DFT results

clean Ru(0001) surface, (ethylcyclopentadienyl)(pyrrolyl)ruthenium adsorbed on a full inhibitor layer of (dimethylamino)trimethylsilane (bound by SiMe3(NMe2) → SiC5H14N* + ½ H2; 1.9 per nm²), less one molecule per cell,, 1.57 nm² of surface per supercell / r2SCAN+rVV10 / shortest N–Ru distance between the molecule and the surface (N in the molecule, Ru in the surface): 2.10 Å / nearest molecule-to-surface Ru-Ru distance: 2.63 Å / precursor Ru height above the top non-hydrogen atom of the undisturbed layer: -2.4 Å / Bader net charge of the adsorbate: -0.35 e